First-principles data

1. Hf<sub>4</sub>ZrC<sub>2</sub>N<sub>3</sub> (1 1 0) surface [#107], 4.6-Å-thick slab: HISS (remark: doubtful: it includes the strain energy of another functional's geometry) surface energy γ 1.86 J m⁻²
2. FeSi<sub>2</sub> (iron disilicide) [#123], (0 0 1) surface plane, 20.4-Å-thick slab: r²SCAN surface energy γ 2.30 J m⁻²
3. BaAgSbSe<sub>3</sub> (0 1 0) surface [#11], 6.3-Å-thick slab: GGA-PBEsol surface energy γ 0.51 J m⁻²
4. MnRh<sub>6</sub>Al<sub>5</sub> (0 1 0) surface [#65], 18.9-Å-thick slab: HSE (remark: doubtful: it includes the strain energy of another functional's geometry) surface energy γ 2.28 J m⁻²
5. U2Rh2In [P4/mbm], (100) surface, 7.5 Å film: BEEF-vdW (remark: doubtful: it includes the strain energy of another functional's geometry) surface energy γ 1.50 J m⁻²
6. Pd3S [Cmcm], (100) surface, 3.7 Å film: HSE (remark: doubtful: it includes the strain energy of another functional's geometry) surface energy γ 1.28 J m⁻²
7. V<sub>3</sub>SiC (0 0 1) surface [#62], 11.1-Å-thick slab: rev-vdW-DF2 (remark: doubtful: it includes the strain energy of another functional's geometry) surface energy γ 2.99 J m⁻²
8. Ti4Ta2C5 [C2/m], (110) surface, 13.3 Å film: PET-OMAD-S (machine-learned potential) surface energy γ 3.03 J m⁻²
9. Ru<sub>3</sub>CuAl<sub>2</sub> (11-20) surface [#164], 8.4-Å-thick slab: HISS (remark: doubtful: it includes the strain energy of another functional's geometry) surface energy γ 2.33 J m⁻²
10. Sc2BiSe [R-3m], (10-10) surface, 4.6 Å film: HSE (remark: doubtful: it includes the strain energy of another functional's geometry) surface energy γ 0.65 J m⁻²
11. Sc<sub>3</sub>PdAg<sub>2</sub> (1 1 0) surface [#123], 9.4-Å-thick slab: vdW-DF-C09 (remark: doubtful: it includes the strain energy of another functional's geometry) surface energy γ 1.56 J m⁻²
12. Mg4La2IrRh [Amm2], (010) surface, 8.3 Å film: r²SCAN surface energy γ 0.98 J m⁻²